Computed values

compound, symmetry, method, formation energy [eV/atom]
Na₂Pt, "Fm-3m, cubic", HSE06, 0.01
Al₄NP₂Bi, "Pmm2, orthorhombic", HSE06, -0.39